First-principles data

compound & space group & case & functional & remark & result \\
\hline
monoclinic WCl$_{4}$ & C2/m & Br replacing Cl (Br$_{\mathrm{Cl}}$) (site 1 of 3), substituted fraction x = 1/24 & OFR2 & doubtful: it includes the strain energy of another functional's geometry & substitution energy E$_{sub}$ 0.35 eV \\
rhombohedral NiSr$_{8}$Ba$_{6}$ & R$\bar{3}$ & (0001) surface plane, film thickness 13.9 Å & r2SCAN meta-GGA & - & electron work function 2.47 eV \\